Within r2SCAN+U, CaMn3O6 (Cmc21) is found to have a density of 4.35 g/cm³.
Within r2SCAN+rVV10, BaLaAgTeS₂ (Cmcm, #63) (remark: elastically unstable) is found to have a density of 5.27 g/cm³.
Within r²SCAN, Ti₃AuN (Pm3̄m, #221) is found to have a density of 8.44 g/cm³.
TiNb₆Rh (Cmmm, #65) was studied in r²SCAN, where its density equals 8.55 g/cm³.
CH3Cl3Sn (Pnma) was studied in r2SCAN+rVV10, where its density equals 2.61 g/cm³.
Within r2SCAN+rVV10, Hg₄TeS₃ (Pmn2₁, #31) is found to have a density of 7.70 g/cm³.
In experiments on MoS2 (P63/mmc), the density is 5 g/cm³ (C7 type, single crystal, X-ray density). Within r2SCAN+rVV10, molybdenum disulfide (MoS₂) (P6₃/mmc, #194) is found to have a density of 4.50 g/cm³.
Within r2SCAN+rVV10, In₅Te₃ (Cmcm, #63) is found to have a density of 6.71 g/cm³.